Computed values

## GaN in the flat-layer P6_3/mmc-type hexagonal structure (planarity imposed), with Zn on 16.7% and Ti on 16.7% of cation sites, 0% biaxial strain relative to the wurtzite phase's (0001) plane, one Ga32Zn8Ti8N48 SQS cell
r²SCAN results
remark: not checked against measurements
energy relative to the wz film: 407.7 meV per formula unit

## vacancy-compensated Zr-doped Al0.75Sc0.25N in the layered hexagonal phase, kept flat, with 6.25% Zr and 2.08% vacancies per cation site, -3% biaxial strain relative to the wurtzite phase's (0001) plane, one Al32Sc12Zr3N48 SQS cell
r²SCAN results
remark: not checked against measurements
energy relative to the wz film: 395.1 meV per formula unit